- orthorhombic Ti-Al compound Ti3Al5 (space group Cmmm): PBEsol formation energy per atom -0.40 eV atom⁻¹
- CoIr3Sb4S4 (space group R3): MS-PBEl formation energy per atom -0.38 eV atom⁻¹
- tetragonal In-Al-Sn compound InAlSn2 (space group P4/mmm): LDA formation energy per atom 0.06 eV atom⁻¹
- monoclinic Br4SSeSr4 (space group C2/m): r²SCAN+rVV10 formation energy per atom -2.52 eV atom⁻¹
- tetragonal Sc-Au-Zn compound Sc2AuZn (space group P4/mmm): r²SCAN+SOC (remark: doubtful: it includes the strain energy of another functional's geometry) formation energy per atom -0.69 eV atom⁻¹
- rhombohedral TiZrSnSe6 (titanium zirconium tin selenide) (space group R3): LDA (remark: doubtful: it includes the strain energy of another functional's geometry) formation energy per atom -0.86 eV atom⁻¹
- hexagonal InGaSe3 (indium gallium selenide) (space group P63/mmc): r²SCAN+D3(BJ) formation energy per atom -0.51 eV atom⁻¹
- NaAlSi (space group P4/nmm): PBEsol formation energy per atom -0.09 eV atom⁻¹